PBEsol gives cubic CuMoNi₂ (Fm3̄m) a formation energy per atom of 0.09 eV per atom.